Calculated properties

magnesium-doped AlSb (F-43m) with a dopant concentration of 5.4×10²⁰ atoms/cm³ (3.12% of the aluminum replaced), periodic impurity array (q = 0), undoped r2SCAN+rVV10 latt. params., w/o SOC | LAK on r2SCAN geometries (remark: the same calculation in HSE06 missed its lab check) | computed energy gap change of the dopant-free host with an equal number of holes in a homogeneous neutralizing background: 0.014 eV | m*$_{opt}$ (undoped host + jellium, same hole concentration): 0.422 m0 | unscreened free-carrier plasma energy of the dopant-free host under p-type jellium doping to the same carrier concentration: 1.32 eV
ZnO (P63mc) with Nb on 1.39% of the Zn sites (5.9×10²⁰ cm⁻³), periodic array of neutral dopants, at the undoped r2SCAN lattice, site symmetry m, no spin-orbit coupling | DFT-r2SCAN (remark: the same calculation in HSE06 missed its lab check; another form is close in energy, and other methods may prefer it) | computed ΔE$_g$ (undoped host, same electron density, jellium background): -0.025 eV | increase in the absorption threshold energy on adding the same number of electrons to the undoped host in jellium: 1.335 eV | optical mass m$_{opt}$ with the donors replaced by host atoms and jellium at the same free-electron count: 0.469 m0 | unscreened ħω_p (undoped host, same electron count, jellium background): 1.86 eV
heavily magnesium-doped germanium (Fd-3m, 3.12% of sites substituted, 1.4×10²¹ cm⁻³), periodic dopants in the neutral charge state, undoped r2SCAN lattice vectors, spin-orbit effects omitted, bottom of the conduction band taken at L | HSE06 on r2SCAN geometries (remark: this method missed its lab check; the band edge that is followed isn't the host's outermost in this method) | computed energy gap change of the dopant-free host with an equal number of holes in a homogeneous neutralizing background: -0.034 eV
R3m InGaZnO$_4$ with W substituted for 4% of the Zn atoms (4.9×10²⁰ cm⁻³), Ga and Zn separated into different layers, periodic neutral dopants, undoped r2SCAN lattice parameters, site sym. 3m, w/o SOC | DFT-r2SCAN (remark: the same calculation in HSE06 missed its lab check) | computed ΔE$_g$ (undoped host, same electron density, jellium background): -0.002 eV | increase in the absorption threshold energy on adding the same number of electrons to the undoped host in jellium: 1.145 eV | optical mass m$_{opt}$ with the donors replaced by host atoms and jellium at the same free-electron count: 0.413 m0 | unscreened ħω_p (undoped host, same electron count, jellium background): 1.81 eV
S-site-doped 2H-MoS$_2$ (P63/mmc) with an atomic ratio N/(S + N) of 1.56% (5.8×10²⁰ cm⁻³), neutral dopants periodically arranged in the layered bulk, cell fixed to the undoped r2SCAN+rVV10 one, spin-orbit interaction omitted | TASK on r2SCAN+rVV10 geometries (remark: the same calculation in HSE06 missed its lab check; the band edge that is followed isn't the host's outermost in this method) | computed energy gap change of the dopant-free host with an equal number of holes in a homogeneous neutralizing background: 0.005 eV
zinc-doped GaSb (F-43m) with a dopant concentration of 2.7×10²⁰ atoms/cm³ (1.56% of the gallium replaced), periodic impurity array (q = 0), undoped r2SCAN+rVV10 latt. params., w/o SOC | TASK on r2SCAN geometries (remark: the same calculation in HSE06 missed its lab check) | computed energy gap change of the dopant-free host with an equal number of holes in a homogeneous neutralizing background: 0.000 eV | absorption-edge upshift ΔE (undoped host + jellium, same hole concentration p): 0.321 eV | m*$_{opt}$ (undoped host + jellium, same hole concentration): 0.293 m0 | unscreened free-carrier plasma energy of the dopant-free host under p-type jellium doping to the same carrier concentration: 1.14 eV
lithium-doped ZnSe (F-43m) with a dopant concentration of 3.4×10²⁰ atoms/cm³ (1.56% of the zinc replaced), periodically repeated neutral dopants, lattice constants fixed at the undoped r2SCAN values, no SOC | TASK on r2SCAN geometries (remark: the same calculation in HSE06 missed its lab check) | computed energy gap change of the dopant-free host with an equal number of holes in a homogeneous neutralizing background: 0.012 eV | absorption-edge upshift ΔE (undoped host + jellium, same hole concentration p): 0.184 eV | m*$_{opt}$ (undoped host + jellium, same hole concentration): 0.682 m0 | unscreened free-carrier plasma energy of the dopant-free host under p-type jellium doping to the same carrier concentration: 0.833 eV
GaP:Be (F-43m, [Be] = 1.5×10²¹ cm⁻³, 6.25% of the Ga sublattice), periodically repeated neutral dopants, lattice constants fixed at the undoped r2SCAN values, no SOC | TASK on r2SCAN geometries (remark: the same calculation in HSE06 missed its lab check) | computed energy gap change of the dopant-free host with an equal number of holes in a homogeneous neutralizing background: 0.047 eV | m*$_{opt}$ (undoped host + jellium, same hole concentration): 0.465 m0 | unscreened free-carrier plasma energy of the dopant-free host under p-type jellium doping to the same carrier concentration: 2.14 eV